crystal	space group	case	theory	result
Hf₆MgN₈	Fm3̄m, No. 225	-	r²SCAN	magnetization M 0.00 μB per atom
AlFeBi₂O₆	Pc, No. 7	-	r2SCAN+U	mass density 8.34 g/cm3
Cs₃P₃O₂F₁₆(110) surface	P1̄, No. 2	-	r2SCAN+rVV10	surface energy γ 0.21 J m⁻²
AlPtDy(101) surface	Pnma, No. 62	-	r²SCAN	surface energy γ 1.36 J m⁻²
SnIrRuY	F4̄3m, No. 216	-	GGA-PBEsol	incompressibility 176 GPa
ReWV₃	I4mm, No. 107	spin-orbit: if heavy	the Boltzmann equation for a metal (on r2SCAN's electron-phonon coupling, with PBEsol's spin-orbit correction)	phonon-limited electrical resistivity at 300 K 7.70 μΩ·cm; electrical resistivity due to phonon scattering at 300 K in the direction of highest conductivity (r²SCAN plus any spin-orbit coupling correction) 6.33 μΩ·cm; ρ_max/ρ_min over directions (r2SCAN, SOC-corrected where applicable) 2.15; r2SCAN electron mean free path at 300 K, including any spin-orbit correction 12.4 nm; r2SCAN Drude scattering time τ of electrons at 300 K, including any SOC correction 18.3 fs; ρ(300 K) for 8 nm × 8 nm wire (r2SCAN, SOC-corrected where applicable) 16.1 μΩ·cm
Ti₂Ge₂N₅	P3̄m1, No. 164	-	anisotropic Eliashberg theory in r2SCAN	anisotropic Eliashberg Tc (r2SCAN) 6.3 K
V₂CrMg₃F₁₂	P1̄, No. 2	-	r²SCAN	mass density 3.60 g/cm3; signed distance to the hull of all other phases (positive above) 22 meV atom⁻¹; E_coh 4.95 eV atom⁻¹